Calculated properties

WC gives Nb$_2$CuAl (Pmmm) (biaxial ε$_∥$ = +1%, (001) plane) a volume of 16 Å³/atom.

PET-MAD-S 1.6 (machine-learned potential) gives HfZr3S8 (P-4m2) (at 3 GPa) a volume of 20 Å³/atom.

GGA-PBE predicts that Ni2AsBr (P-6m2) (at 10 GPa) has a volume of 15 Å³/atom.

PET-OMat-S (machine-learned potential) predicts that Nb$_3$Mo$_3$Al$_2$ (R32) (biaxial ε$_∥$ = +2%, (0001) plane) has a volume of 17 Å³/atom.